With r2SCAN on HSE06 geometries, we obtain for a complex of an Al vacancy defect and a Hf atom occupying an Al lattice site in θ-aluminium oxide (charge 0, spin 1, on the Al site with 4 O at a mean 1.77 Å and the Al site with 4 O at a mean 1.77 Å, about Cs symmetry, nucleus: Al with 4 O at 1.74 to 1.79 Å, 1.79 Å from the atom with the most spin, mean of 2 alike) (remark: the ground state is unsure) an aluminum-27 nuclear quadrupole coupling eQV_zz/h of -6.55 MHz and a net unpaired spin inside the atomic Voronoi polyhedron of -0.004 electrons.

Calculations on the reaction H2O* → OH* + H* on Ru(10-15) precovered with 1.2 chd per nm² (1.69 nm² cell, chd: 1,3-cyclohexadiene) with rev-vdW-DF2 (remark: this method missed its lab check on clean surfaces' barriers) yield an activation energy (Ea) relative to the adsorbed reactant state of 0.59 eV and a reverse activation energy relative to the separately adsorbed products of 1.41 eV.

With harmonic transition-state theory on RPBE//rev-vdW-DF2, we obtain for the reaction Si3H8* → SiH3SiH2* + SiH3* on Ru/Si-terminated CsCl-type RuSi(110) precovered with 6.2 CO per nm² (lateral cell area: 0.97 nm²) (remark: it may split as it lands; the barrier may be too high, as the path starts above the reactants' lowest state; the saddle has no imaginary mode on a rigid slab; the surface itself rearranges; the reactant is unbound in this method, so this means little) a log10(k1/s⁻¹), forward step, T = 200 °C of -2.7, a log10(k1/s⁻¹), forward step, T = 300 °C of -0.2 and a log10(k1/s⁻¹), forward step, T = 400 °C of 1.7.

Calculations on B on Ga's site next to interstitial Ga in wurtzite GaN (P63mc) (in its lowest form at each charge) with HSE06 hybrid DFT (remark: a charge isn't stable at this strain; not checked against measurements) yield a Fermi level above EV at which the stable charge state changes between +1 and 0, with +2% biaxial strain in the (001) plane of 3.004 eV.